First-principles data

Task: estimate the PBEsol on r2SCAN+rVV10 geometries result for an unsupported 6-cation-layer ZrO2 (001) slab cleaved from the monoclinic P21/c phase (2×1 cell, bare, doped with 1 Be for Zr and 1 O vacancy per 54 Å² cell, dopants in the outermost cation layer) (remark: not checked against measurements).
Answer: Be solution energy with wurtzite BeO as the Be source and monoclinic ZrO2 as the sink 0.664 eV per Be and change in E_vac(dopant side) − E_vac(far side) due to doping -0.27 eV